Calculated properties

| Formula | Case | Theory | Remark | ¹⁷O quadrupole coupling constant (C_Q) [MHz] |
|---|---|---|---|---|
| amorphous InGaZnO4 | O atom (bonded to 2 In and 1 Ga; 2.53 Å from the defect) at an O vacancy (charge +2; the missing O was bonded to 3 In and 1 Zn; nearest metals Zn at 1.7 Å, In at 2.2 Å, In at 2.3 Å, Ga at 3.1 Å and Ga at 3.3 Å) | LAK on r²SCAN geometries | such values missed their lab check; a learned potential made the glass; includes a lasting rearrangement of the glass | 4.97 |